r²SCAN+rVV10 gives the band of the rock of GeH3 bonded to Ge (2 modes per cell) at the reacting site after the step GeH4(g) → GeH3* + H* (at neighbouring atoms of two dimers in one row (bare Si and bare Ge)) on (2×1) reconstruction of clean Si(001) (computational cell 2.4 nm² in area) (remark: the product may have lower forms) an intensity-weighted ⟨ν̃_harm⟩ of 454 1/cm and a harmonic wavenumber ν̃ of the deuterated analogue (D instead of H) of 333 1/cm.
r2SCAN meta-GGA gives a nearest-neighbor B_Si–Mg_Si pair in low quartz (SiO2) (charge -1, C1 symmetry, local vibrational mode: the highest of 4) (remark: its lab check passed, but had no case like this) a harmonic frequency of 1381 1/cm, an ω_harm (defect B: ¹¹B → ¹⁰B) of 1420 1/cm and an ω_harm (¹⁶O→¹⁸O, one O at 1.36 Å from defect B) of 1368 1/cm.
DFT (PBEsol) gives the band of the antisymmetric N-H stretch of weakly hydrogen-bonded NH2 bonded to Si (4 modes per cell) at the reacting site before the step N-H* + SiMe3(NMe2) → N-SiMe2(NMe2)* + CH4 on (0001) surface of β-Si3N4 bearing 6.0 NH2 and 6.0 NH per square nanometer (computational cell 1.5 nm² in area) (remark: such values missed their lab check in r2SCAN+rVV10) an intensity-weighted ⟨ν̃_harm⟩ of 3509 1/cm.